{"compound": "KAs", "space_group": "P2_12_12_1", "system": "neutral K-site vacancy (5-fold site), 32-atom cell, K-rich", "method": "TM", "remark": "doubtful: it includes the strain energy of another functional's geometry", "energy of formation [eV]": 1.68}
{"compound": "RbKSe5", "space_group": "Cm", "system": "neutral Rb vacancy, 28-atom cell, from the pure elements", "method": "r²SCAN", "energy of formation [eV]": 3.09}
{"compound": "NbMoS2Se2", "space_group": "P-1", "system": "neutral Nb-site vacancy, 24-atom cell, from the pure elements", "method": "PET-OMat-S (machine-learned potential)", "remark": "doubtful: it includes the strain energy of another functional's geometry", "energy of formation [eV]": 5.53}
{"compound": "CaFeSn3", "space_group": "I4mm", "system": "neutral Fe-site vacancy, 25-atom cell, from the pure elements", "method": "SevenNet-l3i5 (machine-learned potential)", "energy of formation [eV]": -0.38}